First-principles data

compound & space group & case & functional & remark & result \\
\hline
tetragonal dititanium nitride (Ti$_{2}$N) & #136 & vacancy-mediated tungsten diffusion, occupying the Ti lattice site, associated with a missing Ti atom & RPBE on r2SCAN geometries & not checked against measurements & impurity–vacancy binding energy (positive if attractive) 0.27 eV \\
gas-phase reaction [Be(NEtMe)2]2 → 2 Be(NEtMe)2 & - & - & ωB97M(2)//PBE0-D3(BJ) & not checked against measurements & heat of dissociation at 298 K 220.1 kJ mol⁻¹ \\
SiI2OC(CH3)(CHC(CH3)(O)) adsorbed on Si-terminated MnP-type RhSi(011) (axes b < a < c) & - & - & rev-vdW-DF2 & - & shortest adsorbate-to-substrate O–Si bond distance 1.72 Å; shortest adsorbate-to-substrate C–Si bond distance 1.96 Å; shortest adsorbate-to-substrate Si–Rh bond distance 2.28 Å; shortest adsorbate-to-substrate I–Rh bond distance 2.83 Å; longest carbon-carbon bond length in the adsorbate 1.52 Å; maximum C–O bond distance in the adsorbate 1.45 Å \\
A15 Ta$_{3}$Sn & - & r2SCAN-relaxed structure & DFT-PBEsol & - & ρ₀λ product (constant mean free path approximation) 10.4 ×10⁻¹⁶ Ω m² \\
In-Ga-Zn oxide (amorphous, 1:1:2 metal atomic ratio) & - & O vacancy holding one H (charge 0; as H on metal; the missing O was bonded to 3 In and 1 Zn; nearest metals Zn at 1.9 Å, In at 2.2 Å, In at 2.8 Å, In at 3.4 Å and Zn at 3.8 Å) & DFT-r2SCAN & not checked against measurements; a learned potential made the glass; this form is never the stable one in HSE06 & RMS field spread σ$_{B}$ of the whole In, Ga and H EPR hyperfine pattern about its center of gravity 391.5 mT; residual In, Ga and H hyperfine-induced ESR width without the dominant nucleus (SD of the full spectrum about its centre) 27.1 mT; spin participation number divided by the number of atoms in the cell (N ≈ 160) 0.044 \\
surface reaction NCHO(ads) + O(ads) → NCO(ads) + OH(ads) on Cu(111) & - & - & optB88-vdW//rev-vdW-DF2 & the same calculation in rev-vdW-DF2 missed its lab check & E$_{act}$ vs. separately adsorbed reactants 1.21 eV \\
aqueous [WO$_{2}$(C$_{4}$H$_{4}$O$_{6}$)(OH)]⁻ ion & - & distorted octahedral, singlet, ligand bound by 1 alcohol O and 2 carboxyl O, protonated at alcohol O and carboxyl O; ligand, in any protonation state: L-tartrate & B3LYP-D4/C-PCM with no outer waters & - & bond length from W to the ligand's alcohol O 1.958 Å; shortest W–O(carboxyl) bond length 2.197 Å; maximum W–O(carboxyl) bond distance 2.554 Å; shortest bond length from W to oxo 1.738 Å; longest bond length from W to oxo 1.746 Å; r(W-OH) 1.927 Å \\
product adduct in the gas-phase ligand-exchange reaction of IrCl3 with Al(CH3)3 to give Ir(CH3)Cl2 and Al(CH3)2Cl & - & multiplicity = 3 & r2SCAN-D4//ωB97X-D3(BJ) & not checked against measurements; strong spin-orbit coupling is left out & enthalpy minus the summed enthalpies of the isolated reactants, all at 298 K -271.5 kJ mol⁻¹ \\
product complex in the RuOF$_{3}$ + SiH$_{3}$F abstraction channel of the gas-phase RuOF$_{4}$ + SiH$_{3}$ reaction & - & S = 1/2 & PW6B95-D3(BJ)//ωB97X-D3(BJ) & not checked against measurements & enthalpy minus the summed enthalpies of the isolated reactants, all at 298 K -391.8 kJ mol⁻¹ \\
Er-doped wurtzite AlN with Er on 16.7% of cation sites & - & cell and ions relaxed to zero stress, one Al$_{40}$Er$_{8}$N$_{48}$ SQS cell, single ferroelectric domain & DFT-r2SCAN & the same calculation in r2SCAN+rVV10 missed its lab check & 33 component of the piezoelectric strain tensor d 9.0 pm/V; 31 component of the piezoelectric strain tensor d -3.8 pm/V; 15 component of the piezoelectric strain tensor d -3.4 pm/V; effective piezoelectric coefficient d33,f of a clamped film along c 5.94 pm/V \\
surface reaction MoO$_{2}$Br$_{2}$(ads) + H(ads) → MoO$_{2}$Br(ads) + HBr(ads) on Mo(111) & - & - & RPBE//rev-vdW-DF2 & probably too high; no saddle, and the path may rise further & maximum energy along the proposed reaction path, relative to the separately adsorbed reactants 2.20 eV \\
Si0.5Ge0.5(100)-(2×1), with one H on each dimer atom, then modified (H replaced by F: 3.3 per nm²) & - & recoil ejection of SiF from the surface, T = 0 K, supercell area 1.22 nm², outward normal recoil of the whole SiF species, with its Si atom 1.52 Å deeper than the topmost atom and 3 Si–Ge bonds to the surface & r2SCAN molecular dynamics & not checked against measurements; the threshold for a recoil of one of its atoms alone could be quite different & recoil energy at the ejection threshold 7.31 eV; recoil threshold in units of the frozen-atom removal energy 1.25 \\
a free-standing (010) film of 3 cation layers cut from polar orthorhombic (Pca21) ZrO2 & - & polar axis c, bare & r2SCAN+rVV10 & not checked against measurements; it may have no barrier to the lower form; only metastable & normalised mid-film polar displacement δ/δ$_{bulk}$ along the bulk displacement direction 76 %; magnitude of the cation off-centring relative to the anions, parallel to the surface, at the centre of the film 0.224 Å; magnitude of the relative cation–anion displacement along the surface normal in the middle of the slab 0.021 Å \\
reduced-density amorphous InGaZnO$_{4}$ (ρ = 5.24 g cm⁻³) & - & O atom (bonded to 2 In, 1 Ga and 1 Zn at 1.87 to 2.43 Å), undefected host, quenched structure no. 4 & DFT-r2SCAN & such values missed their lab check; a learned potential made the glass & ¹⁷O quadrupolar coupling constant C_Q -2.41 MHz; EFG asymmetry parameter η 0.69 \\
gaseous Mo(NtBu)2F2 & - & name: bis(tert-butylimido)difluoromolybdenum & ωB97X-D3(BJ) & - & ZPE correction 7.075 eV \\
ZrSiO4 & I41/amd & H on O's site & DD-RSH-CAM & this charge state isn't settled & shortest H–Si bond length, q = -3 1.81 Å; magnitude of the H displacement from its lattice site for defect charge -3 1.07 Å \\
monoclinic InAl$_{7}$N$_{8}$ & #8 & cadmium incorporated on the indium sublattice ($\mathrm{Cd_{In}}$), chemically ordered alloy & DFT-HSE06 & a lower state may be missing; the host's gap may be too narrow; not checked against measurements & (+/0) defect level above the top of the valence band 0.48 eV; (+/0) defect level below the bottom of the conduction band 4.07 eV; (0/-) defect level above the top of the valence band 0.99 eV; (0/-) defect level below the bottom of the conduction band 3.56 eV \\
adsorbate-free Al$_{0.5}$Ga$_{0.5}$As(110) & - & reaction Ga(CH3)3(g) → Ga(CH3)2* + CH3* (dissociative adsorption; Ga(CH3)2 goes to the As atom and CH3 to the Ga atom) at two bonded surface atoms (bare Ga and bare As), 1.36 nm² slab cell & rev-vdW-DF2//r2SCAN+rVV10 & not checked against measurements; one random arrangement of the alloy & reaction energy relative to the separated reactants -1.15 eV \\
aqueous cleavage of the Si-Si bond of SiH(OH)-SiH2 in the ring SiH(OH)(SiH2)4 (a cluster model of amorphous silicon) by F⁻ & - & 3 additional explicit H₂O, etchant at 1 mol L⁻¹, associative reaction path & r2SCAN-D4/SMD//B3LYP-D4 & this method missed its lab check & ΔG of the reactant complex vs. separated reactants (25 °C) 17.5 kJ mol⁻¹; Gibbs free energy change at 25 °C from the separated reactants to transition state 1 (Si-F bond-forming step) 30.9 kJ mol⁻¹; Gibbs free energy of the first intermediate (adduct) relative to the separated reactants at 25 °C 30.2 kJ mol⁻¹; ΔG(separated reactants → TS2) for Si–Si bond cleavage at 25 °C 38.2 kJ mol⁻¹; Gibbs free energy of the second intermediate (bond cleaved, new group on the central atom) relative to the separated reactants at 25 °C 26.1 kJ mol⁻¹; Gibbs free energy change at 25 °C from the isolated reactants to the third transition state (transfer of hydrogen) 18.5 kJ mol⁻¹ \\
Al3Sc & Pm-3m & Ni migration by the vacancy mechanism, on Al's site, paired with a vacancy of Al & PBEsol on r2SCAN geometries & not checked against measurements & impurity–vacancy binding energy (positive if attractive) -0.10 eV \\
the gas-phase dissociative ionization e⁻ + GaH2(NMe2) → GaH(NMe2)⁺ + H + 2 e⁻ & - & - & r2SCAN-D4//ωB97X-D3(BJ) & not checked against measurements & thermodynamic energy threshold E$_{thr}$ at 0 K 10.05 eV \\
H atom transfer from adsorbed Si$_{3}$H$_{8}$ to the Si-terminated TaSi$_{2}$(10$\bar{1}$2) surface, leaving SiH$_{3}$SiHSiH$_{3}$* & - & - & r2SCAN+rVV10//rev-vdW-DF2 & not checked against measurements; an adsorbate has partly split & energy of reaction with all species adsorbed separately -0.89 eV \\
amorphous HfO$_{2}$ with 6.7 OH/nm² & - & reaction BuPO3H2 → O2P(OH)Bu* + H* (by O-H scission; BuPO3H2 = butylphosphonic acid), lateral cell area: 1.19 nm² & HSE06-D3(BJ)//r2SCAN+rVV10 & not checked against measurements; one patch of a glass that a learned potential made & reaction energy with the products still adsorbed, referenced to the separated reactants -2.43 eV \\
reaction Ru(cod)* → Ru* + cod* on Ru(0001) & - & cod: 1,5-cyclooctadiene & harmonic transition-state theory on rev-vdW-DF2 & this method missed its lab check on barriers; DFT didn't follow the whole path & base-10 logarithm of the forward reaction rate constant in s⁻¹ at 200 °C -1.8; base-10 logarithm of the forward reaction rate constant in s⁻¹ at 300 °C 0.7; base-10 logarithm of the forward reaction rate constant in s⁻¹ at 400 °C 2.5; common logarithm of the rate constant of the back reaction in s⁻¹ per site, at 300 °C and unit coverages -0.3 \\